compound; symmetry; theory; formation energy [eV per atom]
francium gold sulfide (FrAuS); #63; rMS-RPBEl; -0.74